| compound | space group | functional | result |
|---|---|---|---|
| Ag5MgPd6 | #65 | DFT (r2SCAN) | mean Bader atomic volume of magnesium 5.5 Å^3; mean Bader atomic volume of palladium 17.6 Å^3; mean Bader atomic volume of silver 16.0 Å^3 |
| C9H12N6O5 | #2 | r2SCAN+rVV10 | mean Bader atomic volume of carbon 6.5 Å^3; mean Bader atomic volume of hydrogen 4.3 Å^3; mean Bader atomic volume of oxygen 16.8 Å^3; mean Bader atomic volume of nitrogen 13.0 Å^3 |
| NaV(HPO4)2 | C2/c | r2SCAN+U | mean Bader atomic volume of sodium 9.8 Å^3; mean Bader atomic volume of vanadium 7.9 Å^3; mean Bader atomic volume of hydrogen 1.4 Å^3; mean Bader atomic volume of phosphorus 2.8 Å^3; mean Bader atomic volume of oxygen 15.9 Å^3 |
| NaCa2PuBr8 | P2/m | r2SCAN+U | mean Bader atomic volume of sodium 9.8 Å^3; mean Bader atomic volume of calcium 14.1 Å^3; mean Bader atomic volume of plutonium 21.7 Å^3; mean Bader atomic volume of bromine 42.2 Å^3 |
| KNaPo | #62 | r2SCAN+rVV10 | mean Bader atomic volume of potassium 24.5 Å^3; mean Bader atomic volume of sodium 11.3 Å^3; mean Bader atomic volume of polonium 70.9 Å^3 |
| Cl6MnY | #5 | r2SCAN+U+rVV10 | mean Bader atomic volume of yttrium 13.9 Å^3; mean Bader atomic volume of manganese 9.5 Å^3; mean Bader atomic volume of chlorine 30.8 Å^3 |
| La2O2(CO3) (lanthanum dioxide carbonate) | #63 | DFT (r2SCAN) | mean Bader atomic volume of lanthanum 18.7 Å^3; mean Bader atomic volume of carbon 3.6 Å^3; mean Bader atomic volume of oxygen 14.9 Å^3 |
| Na2P2Rh | #127 | DFT (r2SCAN) | mean Bader atomic volume of sodium 8.9 Å^3; mean Bader atomic volume of rhodium 23.5 Å^3; mean Bader atomic volume of phosphorus 21.9 Å^3 |